Simulation summary

With DFT-r2SCAN, we obtain for interstitial N in Ti5Si3 in P63/mcm (most favorable position, N 6-fold coordinated by Ti) a d_min(N-Ti) of 2.16 Å and a distance between the N atom and the closest Ti site of the perfect lattice of 2.26 Å.